First-principles data

compound & case & method & remark & result \\
\hline
low-density amorphous InGaZnO4 (4.75 g/cm³) & H on metal at an O vacancy holding one H (charge -1; with two electrons trapped on metals) & HSE06 on r2SCAN geometries & such values missed their lab check, which had only other elements; a learned potential made the glass; some sites may ionize in a larger cell; some sites aren't minima in HSE06; some sites include a lasting rearrangement of the glass; most sites are probably less stable than at charge +1 & size of the quadrupole coupling C_Q of ²H (mean over the 4 sites where it's bonded to 1 In and 1 Ga) 0.080 MHz; size of the quadrupole coupling C_Q of ²H (mean over the 3 sites where it's bonded to 1 In and 1 Zn) 0.065 MHz \\
bare RuAl(110) surface & surface Ru atom (bonded to 6 Al and 4 Ru, and to Mg of the adsorbate; level with the adsorbate-free surface's top heavy atom; one of 2 alike) beside reacted MgCp2 (split into C5H5Mg (on Al and Ru) and C5H5 (on Ru)), coverage = 1.00/nm2 & PBEsol ΔSCF on r2SCAN+rVV10 geometries & its lab check passed, but had no case like this; other products may be lower & Ru 3d5/2 BE shift from the substrate signal -0.13 eV \\
one H2O molecule on free-standing monolayer h-BN with a ten-atom hole (two fused rings) whose 8 rim atoms each carry one H & the relaxed defect's two sides differ, and one is called the upper & HSE06-D3(BJ) on r2SCAN+rVV10 geometries & r2SCAN+rVV10 missed its lab check on the few such cases measured; the molecule can also react with the sheet & adsorption energy (in its physisorption well on the upper side, negative if bound) -0.300 eV \\
a (001) superlattice of perovskite SrTiO3 and LaAlO3 & 1 and 1 cation planes in turn, stress-free & DFT-LDA & not checked against measurements & excess energy over a mechanical mixture of 0.5 perovskite SrTiO3 and 0.5 perovskite LaAlO3 21.5 meV per formula unit \\